Q: What does an optimally tuned hybrid (PBE-based) give for HgAl2O4 (space group C2/m)?
A: The short-range HFX fraction α_SR (tuned) is 26.5 % and the ⟨r²⟩ − ⟨r⟩² of the Wannier function used for tuning is 0.89 Å².

Task: estimate the an optimally tuned hybrid (PBE-based) result for lithium zinc silicate (space group Pmn2_1).
Answer: short-range HFX fraction α_SR (tuned) 34.6 % and ⟨r²⟩ − ⟨r⟩² of the Wannier function used for tuning 0.94 Å²

Task: estimate the an optimally tuned hybrid (PBE-based) result for vacancy-ordered double perovskite rubidium hexabromopalladate.
Answer: short-range HFX fraction α_SR (tuned) 36.7 % and ⟨r²⟩ − ⟨r⟩² of the Wannier function used for tuning 3.24 Å²

Q: What does an optimally tuned hybrid (PBE-based) give for AgRhP2Se6 (space group P-31c)?
A: The short-range HFX fraction α_SR (tuned) is 28.6 % and the ⟨r²⟩ − ⟨r⟩² of the Wannier function used for tuning is 2.59 Å².

Task: estimate the an optimally tuned hybrid (PBE-based) result for RhTeI (space group C2/m).
Answer: short-range HFX fraction α_SR (tuned) 18.1 % and ⟨r²⟩ − ⟨r⟩² of the Wannier function used for tuning 3.49 Å²

Task: estimate the an optimally tuned hybrid (PBE-based) result for KYSe2 (space group R-3m).
Answer: short-range HFX fraction α_SR (tuned) 37.4 % and ⟨r²⟩ − ⟨r⟩² of the Wannier function used for tuning 2.48 Å²

Q: What does an optimally tuned hybrid (PBE-based) give for Cd2HfTiO6 (space group R3)?
A: The short-range HFX fraction α_SR (tuned) is 22.7 % and the ⟨r²⟩ − ⟨r⟩² of the Wannier function used for tuning is 1.52 Å².

Q: What does an optimally tuned hybrid (PBE-based) give for K3YV2O8 (space group P-3m1)?
A: The short-range HFX fraction α_SR (tuned) is 23.2 % and the ⟨r²⟩ − ⟨r⟩² of the Wannier function used for tuning is 1.05 Å².

Q: What does an optimally tuned hybrid (PBE-based) give for TlCuHfSe3 (space group Cmcm)?
A: The short-range HFX fraction α_SR (tuned) is 23.5 % and the ⟨r²⟩ − ⟨r⟩² of the Wannier function used for tuning is 0.72 Å².

Task: estimate the an optimally tuned hybrid (PBE-based) result for bismuth dioxide (space group C2/c).
Answer: short-range HFX fraction α_SR (tuned) 16.3 % and ⟨r²⟩ − ⟨r⟩² of the Wannier function used for tuning 1.05 Å²

Task: estimate the an optimally tuned hybrid (PBE-based) result for cesium fluorosulfate (space group Ima2).
Answer: short-range HFX fraction α_SR (tuned) 46.3 % and ⟨r²⟩ − ⟨r⟩² of the Wannier function used for tuning 2.81 Å²

Q: What does an optimally tuned hybrid (PBE-based) give for Cs2BaPa2O7 (space group I4/mmm)?
A: The short-range HFX fraction α_SR (tuned) is 24.1 % and the ⟨r²⟩ − ⟨r⟩² of the Wannier function used for tuning is 1.79 Å².

Q: What does an optimally tuned hybrid (PBE-based) give for Na2HgO2 (space group I4/mmm)?
A: The short-range HFX fraction α_SR (tuned) is 24.3 % and the ⟨r²⟩ − ⟨r⟩² of the Wannier function used for tuning is 0.99 Å².

Q: What does an optimally tuned hybrid (PBE-based) give for cubic barium stannate?
A: The short-range HFX fraction α_SR (tuned) is 24.8 % and the ⟨r²⟩ − ⟨r⟩² of the Wannier function used for tuning is 1.61 Å².

Task: estimate the an optimally tuned hybrid (PBE-based) result for RbInO2 (space group R-3m).
Answer: short-range HFX fraction α_SR (tuned) 21.6 % and ⟨r²⟩ − ⟨r⟩² of the Wannier function used for tuning 1.36 Å²

Q: What does an optimally tuned hybrid (PBE-based) give for ordered Rb1.5Li0.5BeF4 (space group P-3m1)?
A: The short-range HFX fraction α_SR (tuned) is 47.5 % and the ⟨r²⟩ − ⟨r⟩² of the Wannier function used for tuning is 0.65 Å².

Task: estimate the an optimally tuned hybrid (PBE-based) result for scheelite-type calcium selenate.
Answer: short-range HFX fraction α_SR (tuned) 30.3 % and ⟨r²⟩ − ⟨r⟩² of the Wannier function used for tuning 1.87 Å²